* clean monoclinic ZrO2(-111) surface, surface Zr atom (bonded to 6 O and H, and to Si of the adsorbate; 1.3 Å below the adsorbate-free surface's top heavy atom) beside reacted Si2H6 (split into SiH3 (on O) and SiH3 (on Zr)), coverage 0.75 per nm²: r²SCAN ΔSCF on r²SCAN+rVV10 geometries (remark: its lab check passed, but had no case like this; its calibration, in a metal, may not carry over; other products may be lower; less sure, as electrons probably drifted into a level that the hole pulls down; less sure for a transition metal in a compound) binding energy Eb of the zirconium 3d5/2 level with respect to the vacuum level of the surface without adsorbates (calibrated to one measured line) 186.71 eV
* dried a-SiO2 slab with a free OH coverage of 1.4 nm⁻² and strained Si exposed at the surface, Zr atom (in C9H17N2Zr; bonded to 2 N and 5 C, and to O of the surface) of reacted ZrCp(NMe2)3 (split into C9H17N2Zr (on O) and C2H6N (on Si)), coverage 0.69 per nm²: PBEsol ΔSCF on r²SCAN+rVV10 geometries (remark: its lab check passed, but had no case like this; one small patch, and a learned potential made the glass; the surface is metastable, as it has a lower form; its calibration, in a metal, may not carry over; other products may be lower; less sure for a transition metal in a compound) binding energy Eb of the zirconium 3d5/2 level with respect to the vacuum level of the surface without adsorbates (calibrated to one measured line) 185.76 eV